Y2Mn2O7 (Fd-3m) | r²SCAN+U | energy of a vacancy of O in a face: -0.97 eV
VFeSbO6 (P4_2nm, No. 102) | r²SCAN+U | energy of a vacancy of O in a face: 2.35 eV
Mn2O4B (P2_1/c, No. 14), element: O, face: (0 1 0) | r²SCAN+U | energy of a vacancy of O in a face: 1.98 eV
manganese vanadium oxide (MnV2O5) (Cmcm, No. 63) | r²SCAN+U | energy of a vacancy of O in a face: 3.96 eV
beta'-Mo9O26 | r²SCAN+U | energy of a vacancy of O in a face: 2.62 eV
titanium vanadium oxide (TiVO4) (C222_1, No. 20) | r²SCAN+U | energy of a vacancy of O in a face: 3.89 eV
MgSb2O6 (magnesium antimonate) (P4_2/mnm, No. 136) | r2SCAN meta-GGA | energy of a vacancy of O in a face: 1.26 eV
olivine FeMgSiO4, element: O, u: Fe 0.5 | r²SCAN+U with 0.5 eV on Fe | energy of a vacancy of O in a face: 5.63 eV